Ca2HfZrO6 (P4/mmm) by DFT (LDA) -> E_form -3.6 eV per atom
LaGaSe3 (Pm-3m) by DFT (PBE) -> density 5.905 g/cc, mean nearest-neighbor separation 2.709 Å, lattice parameter a 5.004 Å, shortest Ga–X distance (X any atom) 2.502 Å
rocksalt AlSb by DFT (PBEsol) -> bulk modulus B 68 GPa [measured: AlSb (zincblende, F-43m): bulk modulus 57 GPa (EDXD)]
Sr2TiRuO6 (I4/m) by MACE-MPA-0 (machine-learned potential) -> cell volume per atom 12 Å^3/atom